## ScNiIrGa (No. 119)
r2SCAN meta-GGA results
modulus of rigidity: 65.3 GPa
Young's modulus E: 174 GPa
Poisson's coefficient ν: 0.33
calculated density: 10.5 g/cc
bulk modulus under hydrostatic loading: 174 GPa
universal elastic anisotropy (A_U): 1.3

## MgZrFe4 (F-43m)
r2SCAN meta-GGA results
N(E_F): 1.10 per eV per atom

## MgIrTaO6 (No. 102)
r2SCAN meta-GGA results
Néel transition temperature: 88 K
molecular-field ordering temperature: 127 K
Curie–Weiss θ: -122 K
total magnon bandwidth W_mag: 38 meV
fastest spin-wave speed: 17 km s⁻¹
minimum spin-wave velocity: 9.9 km s⁻¹

## YScIrO6 (No. 163)
r2SCAN meta-GGA results
energy above the convex hull: 29 meV/atom
cohesive energy: 6.05 eV/atom
calculated density: 6.12 g/cc
formation energy per atom including spin-orbit coupling: -2.466 eV/atom